First-principles data

According to DFT-LDA, an isolated sheet of ordered ScInSe0.5S1.5Te (remark: doubtful) has an E_vac − E_VBM of 5.69 eV. According to DFT (PBEsol), an isolated sheet of aluminium chloride (both in-plane lattice constants changed by +3%) has an E_vac − E_VBM of 7.92 eV. At the DFT (PBE) level, an isolated sheet of sodium tetrachlorobismuthate shows an E_vac − E_VBM of 7.52 eV. At the DFT (PBE) level, an isolated sheet of tin(II) sulfide shows an E_vac − E_VBM of 4.64 eV. According to HSEsol, an isolated sheet of bismuth(III) sulfide has an E_vac − E_VBM of 6.40 eV. According to r2SCAN meta-GGA, an isolated sheet of ordered W0.5Mo0.5S1.25Se0.75 (remark: doubtful) has an E_vac − E_VBM of 5.51 eV. According to DFT (PBE), an isolated sheet of ScSbSe2Te (remark: doubtful) has an E_vac − E_VBM of 4.76 eV. According to LAK, a sheet of GeBi2STe3 (+3% uniaxial strain in its plane, at right angles to a shortest lattice vector) (remark: doubtful: the k-points may have missed a band edge, or a crossing of bands) has an E_vac − E_VBM of 5.36 eV. According to DFT (PBEsol), an isolated sheet of ZrSSe (remark: doubtful) has an E_vac − E_VBM of 5.80 eV. According to DFT (PBE), a sheet of CaZnCl4 (on the lattice of CaCdCl4) has an E_vac − E_VBM of 7.77 eV. According to DFT (PBE), an isolated sheet of germanium monotelluride has an E_vac − E_VBM of 4.23 eV. At the HSE06 hybrid DFT level, a sheet of SnSe shows an E_vac − E_VBM of 4.37 eV. At the DFT-LDA level, an isolated sheet of zirconium diselenide shows an E_vac − E_VBM of 5.72 eV. At the DFT (PBE) level, a sheet of HgSnCl4 shows an E_vac − E_VBM of 6.87 eV. According to RPBE, an isolated sheet of indium(I) bromide has an E_vac − E_VBM of 4.86 eV. At the DFT (PBEsol) level, a sheet of As2Sb2S3Te2Se (remark: doubtful) shows an E_vac − E_VBM of 4.97 eV. At the r2SCAN meta-GGA level, a sheet of GaSe (+1% uniaxial strain along a shortest lattice vector, other dimensions held) shows an E_vac − E_VBM of 6.05 eV. According to DFT (PBEsol), an isolated sheet of indium monosulfide has an E_vac − E_VBM of 5.75 eV. At the DFT-LDA level, an isolated sheet of GeSb2S4 (remark: doubtful) shows an E_vac − E_VBM of 5.05 eV. According to DFT (PBEsol), an isolated sheet of ordered MoSe0.5S1.5 (uniaxially strained by +2.4% along a shortest lattice vector, transverse dimensions unchanged) (remark: doubtful) has an E_vac − E_VBM of 5.58 eV. At the optB86b-vdW level, an isolated sheet of BiSbSe3 (remark: doubtful) shows an E_vac − E_VBM of 5.86 eV. According to DFT (PBE), a sheet of VReS4 has an E_vac − E_VBM of 5.65 eV. At the HSE06@PBE level, a sheet of WMoO6 (remark: doubtful) shows an E_vac − E_VBM of 9.37 eV. At the PW91 level, an isolated sheet of ordered WS1.5Se0.5 (uniaxial strain of +0.5% parallel to the shortest primitive vector) (remark: doubtful) shows an E_vac − E_VBM of 5.45 eV. At the DFT (PBE) level, a sheet of SbP (remark: doubtful) shows an E_vac − E_VBM of 4.28 eV. At the DFT (PBEsol) level, an isolated sheet of Ge2CO2 (both in-plane lattice constants changed by +3%) shows an E_vac − E_VBM of 7.47 eV. According to HSE06@PBE, an isolated sheet of molybdenum diselenide (with the lattice vectors of MoS2) has an E_vac − E_VBM of 5.27 eV. At the HSE06@PBE level, an isolated sheet of WMo2S6 shows an E_vac − E_VBM of 6.04 eV. At the DFT-LDA level, an isolated sheet of PbSnO2 shows an E_vac − E_VBM of 5.05 eV. According to rSCAN, an isolated sheet of AlBAs2 has an E_vac − E_VBM of 5.34 eV. According to r2SCAN meta-GGA, an isolated sheet of CrAsS4 (both in-plane lattice constants changed by +2.25%) (remark: not the ground state) has an E_vac − E_VBM of 6.41 eV. According to r2SCAN+rVV10, an isolated sheet of ordered WSe1.5Te0.5 (remark: doubtful) has an E_vac − E_VBM of 5.42 eV.